Calculated properties

monoclinic Cd₃(TeO₃)₂Br₂ (space group C2/m); r2SCAN+rVV10; electron effective mass at 3° from [101] 0.32 mₑ; electron effective mass at 13° from [101̄] 0.98 mₑ; me* along b 1.1 mₑ
monoclinic SnPO₄ (space group C2/m); r²SCAN; effective electron mass at 6° to the ab-plane normal 0.41 mₑ; me* along b 0.48 mₑ; effective electron mass at 6° to the a direction 0.83 mₑ
rhombohedral MnSc₃Se₆ (space group R3̄); r²SCAN; in-plane (ab) electron effective mass 1.5 mₑ; effective electron mass in the c direction 2.1 mₑ
orthorhombic CsRb₂CaBr₅ (space group Immm); r2SCAN+rVV10; effective electron mass in the c direction 0.39 mₑ; electron mass parallel to the a-axis 0.41 mₑ; me* along b 0.45 mₑ
trigonal Na₂GePoO₆ (space group P3̄1c); r²SCAN; in-plane (ab) electron effective mass 0.43 mₑ; effective electron mass in the c direction 0.96 mₑ
tetragonal lead fluoroberyllate (space group I4₁/amd); r²SCAN; in-plane (ab) electron effective mass 2.0 mₑ; effective electron mass in the c direction 1.3 mₑ
monoclinic strontium pyrovanadate (space group C2/m); r²SCAN; electron effective mass at 17° from [101̄] 2.6 mₑ; electron effective mass at 7° from [101] 3.8 mₑ; me* along b 16 mₑ
Y2VO4(PO4) (space group I-4m2); r²SCAN; in-plane (ab) electron effective mass 2.0 mₑ; effective electron mass in the c direction 2.2 mₑ
triclinic CsH₃As₄O₁₂ (space group P1); r²SCAN; effective electron mass at 14° to the a direction 0.48 mₑ; electron effective mass at 13° from [011̄] 0.61 mₑ; electron effective mass at 15° from [111] 0.76 mₑ
monoclinic Tl₃Ce₂PuS₆ (space group C2/m); r2SCAN+rVV10; electron mass parallel to the a-axis 12 mₑ; me* along b 17 mₑ; out-of-plane (⊥ ab) electron effective mass m* 34 mₑ
trigonal Li₂Sr₃Mg₂Bi₄ (space group P3̄m1); r2SCAN+rVV10; in-plane (ab) electron effective mass 0.25 mₑ; effective electron mass in the c direction 1.1 mₑ
monoclinic BaP₄O₁₁ (space group P2₁/c); r²SCAN; effective electron mass in the c direction 0.58 mₑ; me* along b 0.59 mₑ; effective mass of electrons normal to the (100) plane 0.63 mₑ
monoclinic SbP₂O₆F (space group C2/c); r²SCAN; effective electron mass in the c direction 0.50 mₑ; effective mass of electrons normal to the (100) plane 23 mₑ
trigonal HgAsO₃ (space group P3̄1m); r²SCAN; in-plane (ab) electron effective mass 0.29 mₑ; effective electron mass in the c direction 0.15 mₑ
C15H14Cl2FNO3 (space group P-1); r2SCAN+rVV10; electron effective mass at 5° from [110] 7.0 mₑ; electron effective mass at 4° from [11̄1̄] 47 mₑ
orthorhombic Ba₂TiTaO₆ (space group Immm); r2SCAN+U; electron mass parallel to the a-axis 0.44 mₑ; me* along b 0.45 mₑ; effective electron mass in the c direction 20 mₑ